Computed values

Compound  Method  Result
O on V(110) under -3% strain  the mean of r2SCAN and BEEF-vdW  adsorption energy of oxygen at a coverage of 1/4 ML -5.04 eV; O adsorption energy (θ = 1/4 → 1/2 ML) -4.29 eV; ΔE_ads(O, 1/2 → 1 ML) -3.18 eV; ΔΦ at 1/4 ML -0.25 eV; ν(O–surface) at 1/4 ML coverage 510 cm^-1; energy to exchange the top two layers with adsorbed oxygen 0.00 eV/atom
Se for Si in plane 1 (site 4, with 3 Ti and 2 Si as neighbours) at a contact of amorphous Ti0.50Si0.50 on Si, wide sample 4  r2SCAN (VASP, relaxed)  energy of segregation from the bulk -2.33 eV; n-SBH change 0.0341 eV; added volume ΔV from the dopant 7.10 Å3
a Σ3 twist (110) grain boundary in Mo with S for its roomy atom and S for its tight atom  PET-MAD (a learned potential, grain ang: 16, relaxed ang: 11)  segregation energy per defect -1.33 eV; grain boundary energy (GBE) -1.37 J/m^2; excess volume ΔV/A 1.08 Å
substitutional Ga on Si site 1 (2 Ti, 2 Ge and 1 Si neighbors) in plane 1 of the amorphous Ti₀.₅₀(Si,Ge)0.50/Si₀.₅Ge₀.₅ interface (sample 10)  r2SCAN (VASP, relaxed)  energy of segregation from the bulk -0.724 eV; n-SBH change 0.0291 eV; added volume ΔV from the dopant -0.909 Å3
Σ11(332) GB in Cu with substitutional S at the compressed site  DFT (r2SCAN)  segregation energy per defect -0.475 eV; grain boundary energy (GBE) 0.535 J/m^2; excess volume ΔV/A 0.841 Å; area-specific resistance 0.5337 fΩ m²
Al-for-Si substitution in layer 2 of a-Ti₀.₅₀Si₀.₅₀/Si interface sample 4 (site 4, NN: 1 Ti + 4 Si)  r2SCAN (VASP, relaxed, force limit: 0.01)  energy of segregation from the bulk -0.997 eV; n-SBH change 0.245 eV; added volume ΔV from the dopant 0.233 Å3
Cu Σ5(310) GB with two C interstitials (sites 1 and 3)  PET-MAD (a learned potential)  segregation energy per defect -0.283 eV; grain boundary energy (GBE) 0.496 J/m^2; excess volume ΔV/A 0.687 Å
oxygen on Rh(111), after 1.5 L of O2 at 200 K  kinetic Monte Carlo on the mean of r2SCAN and BEEF-vdW  O* coverage 0.33 ML